Calculated properties

RbLiSnBr3Cl3 in No. 1 by DFT-r2SCAN -> excess enthalpy over a mechanical mixture of P312 RbLiSnCl6 and P312 RbLiSnBr6 -0.544 meV per atom